Simulation summary

We ran MACE-MPA-0+D3(BJ) (machine-learned potential) on trigonal BiHgRbBr6(11-20) in P312, #149 (3.7 Å thick film) and found that its surface energy is 0.19 J/m2. When lithium niobate-type magnesium titanate is calculated with DD-RSH-CAM, the calculated widest gap near the Fermi level is 6.567 eV and the calculated gap between filled and empty levels is 6.567 eV. Experiment gives MgTiO3 (geikielite, R-3) a band gap of 3.7 eV.